Computed values

- Ru(H2O)6²⁺ (aq), six-coordinate octahedral, total spin 0: B3LYP-D4/C-PCM with 12 explicit outer waters (remark: a structure keeps a stray imaginary mode) average Ru–O_w bond distance 2.155 Å, mean number of hydrogen bonds accepted from the solute by outer-shell water molecules 12, average number of hydrogen bonds accepted from outer-sphere water molecules 4.7